TiMnGa (P63/mmc) | DFT (r2SCAN) | N(EF): 0.36 per eV per atom
Cs2Ca2Si3O9 (Pc) | DFT (r2SCAN) | E_f: -3.00 eV per atom
MoSi2-type OsAl2 | DFT (r2SCAN) | DOS effective mass md* of the conduction band: 1.7 mₑ | effective density of states at the conduction band edge at room temperature: 5.6e+19 per cm³ | energy separation to the next conduction band: 2.05 eV | hole effective mass mh*: 0.24 mₑ | hole density-of-states effective mass: 0.68 mₑ | effective DOS Nv (T = 300 K): 1.4e+19 per cm³
CrMnSb2 (P-3m1) | DFT (r2SCAN) | chromium 3d occupation number per atom: 5.0 | occupied Cr 3d band centre relative to EF: -2.04 eV | manganese 3d occupation number per atom: 5.5 | occupied Mn 3d band centre relative to EF: -3.41 eV | antimony 5s occupation number per atom: 1.7 | occupied Sb 5s band centre relative to EF: -9.63 eV
Y4BTe3 (Cmmm) | r²SCAN+rVV10 | unscreened Drude plasma energy: 2.95 eV | minimum principal-axis bare plasma energy ħω_p,min: 2.45 eV | position of the lowest plasmon resonance: 15.31 eV | solar absorptance at zero transmittance: 66 % | daylight transmission at 10 nm thickness: 57 % | hyperbolic window width: 0.00 eV
C17H13NO4Ti (P21) | r²SCAN+rVV10 shifted to the HSE06 gap | n(0): 1.90 | high-frequency dielectric constant: 3.61 | real part of the complex refractive index at 589 nm: 1.97 | optical birefringence (λ → ∞): 0.067 | optical anisotropy Δn (589 nm): 0.056 | νd: 15
CaW2O2(PO4)2 (Fddd) | r²SCAN+U | E_f: -2.49 eV per atom
CsAg(SeO4)2 (C2/m) | r²SCAN shifted to the HSE06 gap | 589 nm refractive index for polarization 22° off the c-axis: 1.75 | refractive index for 589 nm light polarised parallel to the b-axis: 2.49 | refractive index at 589 nm for light polarized at 47° to a: 2.56
Y2MnGa6 (Fm-3m) | DFT (r2SCAN) | interband part of Im ε(ω) at a photon energy of 3 eV: 21 | interband part of Im ε(ω) at a photon energy of 5 eV: 9.9
K3EuGe3O8(OH)2 (Pnma) | r²SCAN shifted to the HSE06 gap | refractive index along the a axis at 589 nm: 1.61 | refractive index for 589 nm light polarised parallel to the b-axis: 1.56 | refractive index along the c axis at 589 nm: 1.59
Sr2Ni3ZnGe4 (P-4m2) | DFT (r2SCAN) | interband part of Im ε(ω) at a photon energy of 3 eV: 8.2 | interband part of Im ε(ω) at a photon energy of 5 eV: 7.7
CsMg4SbP2 (P4/mmm) | r²SCAN+SOC | VB spin splitting: 0.00 meV | valence-band spin-splitting strength αv: 0.00 eV Å | conduction-band spin splitting: 0.00 meV | CB spin-splitting coefficient α: 0.00 eV Å